When tetragonal BaZnPb<sub>6</sub> (P4/mmm, no. 123) is calculated with DFT (PBEsol), the bulk modulus is 39 GPa. We ran WC on hexagonal Li<sub>2</sub>Ba<sub>2</sub>PBi (P-6m2, no. 187) (remark: doubtful: it includes the strain energy of another functional's geometry) and found that its energy of formation is -0.88 eV per atom. When rhombohedral In<sub>2</sub>CoNiSn<sub>2</sub> (R3m, no. 160) (+0.8% biaxial strain in the (11-20) plane) is calculated with DFT (LDA), the density of states within about 0.2 eV of the Fermi level is 0.573 states/eV per atom, the energy relative to the unstrained cell is 1.324 meV/atom and the mean in-plane stress, positive in tension is 1.297 GPa. When orthorhombic Sb<sub>4</sub>N<sub>6</sub>Se (Pnnm, no. 58) is calculated with DD-r2SCANH, the calculated band gap is 1.43 eV.